Simulation summary

compound & space group & functional & remark & density of states at the Fermi level [states/eV per atom] & mean Fermi velocity [10⁵ m/s] & spin polarisation near the Fermi level [%] & largest spin moment on one atom [μB] \\
\hline
MnSe & P63/mmc & DFT-PBEsol & not the ground state & 0.551 & 4.026 & 11.35 & 3.922 \\